Formula; Method; Remark; Energy of the substitutional Ag above the most stable state of Ag there [eV]; Energy of the pair of substitutional Ag and a vacancy on Cu sites above the most stable state of Ag there [eV]
boundary diffusion of Ag in fcc Cu along the Σ11 (113)[1-10] symmetric tilt boundary; PBEsol; the same calculation in r2SCAN missed its lab check; 0.00; 0.78